Formula	Space group	Case	Functional	E_strain [meV atom⁻¹]	Uniaxial stress (tension positive) [GPa]
Mn3CuAs2	P4mm	uniaxial [110] strain of +3.6%	PET-OMat-S (machine-learned potential)	8.317	5.008
B5P3As2	R3m	uniaxial [0001] strain of +3%	GFN1-xTB (tight binding)	11.69	9.877